Simulation summary

1. Bi2 Cl1 Sb1 (space group R-3m): PET-OMat-S (machine-learned potential) elastic constant C11 86.81 GPa, elastic constant C12 60.53 GPa, elastic constant C13 27.97 GPa, elastic constant C33 52.93 GPa, elastic constant C44 12.13 GPa
2. lanthanum scandate (space group P3m1): MACE-MPA-0 (machine-learned potential) (remark: doubtful: the cell is unstable against strain in DFT) elastic constant C11 152.1 GPa, elastic constant C12 132.6 GPa, elastic constant C13 61.82 GPa, elastic constant C33 117.1 GPa, elastic constant C44 45.22 GPa
3. Cs3 F6 Yb1 (space group Fm-3m): DFT (PBE) (remark: doubtful: the cell is unstable against strain in DFT) elastic constant C11 54.19 GPa, elastic constant C12 10.16 GPa, elastic constant C44 -52.97 GPa
4. MgCaZnO3 (space group P3m1): DFT (PBEsol) elastic constant C11 154.2 GPa, elastic constant C12 89.25 GPa, elastic constant C13 68.87 GPa, elastic constant C33 203.2 GPa, elastic constant C44 -4.33 GPa
5. Ga2 N3 Y1 (space group P3m1): r2SCAN meta-GGA (remark: doubtful: the cell is unstable against strain in DFT) elastic constant C11 237.4 GPa, elastic constant C12 99.07 GPa, elastic constant C13 84.29 GPa, elastic constant C33 330.9 GPa, elastic constant C44 -31.40 GPa
6. CaOsO2Te (space group P4/mmm): SevenNet-0 (machine-learned potential) elastic constant C11 224.4 GPa, elastic constant C12 232.0 GPa, elastic constant C13 56.82 GPa, elastic constant C33 117.1 GPa, elastic constant C44 -4.81 GPa
7. NbPbC2 (space group P-3m1): PET-OMAD-S (machine-learned potential) elastic constant C11 186.9 GPa, elastic constant C12 118.5 GPa, elastic constant C13 17.50 GPa, elastic constant C33 271.1 GPa, elastic constant C44 -41.57 GPa
8. ordered Sn0.5Si0.5O2 (space group I-4m2): SevenNet-0 (machine-learned potential) elastic constant C11 269.5 GPa, elastic constant C12 107.8 GPa, elastic constant C13 146.9 GPa, elastic constant C33 246.4 GPa, elastic constant C44 -175.2 GPa
9. Co1 Pd1 (space group Pm-3m): CHGNet 0.3.0 (machine-learned potential) (remark: doubtful: the cell is unstable against strain in DFT) elastic constant C11 169.7 GPa, elastic constant C12 175.2 GPa, elastic constant C44 53.34 GPa
10. S1 Se1 Sn3 Te1 (space group P3m1), in the Pb3SSeTe lattice: r2SCAN meta-GGA elastic constant C11 63.35 GPa, elastic constant C12 18.92 GPa, elastic constant C13 14.62 GPa, elastic constant C33 21.59 GPa, elastic constant C44 -42.43 GPa
11. B2 TaRu (space group Pm-3m): r²SCAN+SOC (remark: doubtful: the cell is unstable against strain in DFT) elastic constant C11 112.6 GPa, elastic constant C12 347.1 GPa, elastic constant C44 90.28 GPa
12. Ge1 In1 Zn1 (space group F-43m): DFT (PBEsol) (remark: doubtful: the cell is unstable against strain in DFT) elastic constant C11 51.92 GPa, elastic constant C12 58.09 GPa, elastic constant C44 -20.84 GPa